DFT-PBEsol predicts that Y3Al(1 1 1) surface (Pm-3m) (8.2 Å thick) has a density of states within about 0.2 eV of the Fermi energy of 1.389 states/eV per atom.